r2SCAN+D4 gives the gold fluoride Au3F8 (P21/c, No. 14) (remark: the magnetic order is undecided) a magnetic moment of 0.1 μB per atom.

DFT (PBEsol) predicts that MgIrO4 (P2/c) has a magnetic moment of 0.0 μB per atom.

r2SCAN meta-GGA gives CaTi(BO3)2 (R-3, No. 148) a magnetic moment of 0.0 μB per atom.

r2SCAN+U+rVV10 gives SrNiTeO6 (P312) a magnetic moment of 0.0 μB per atom.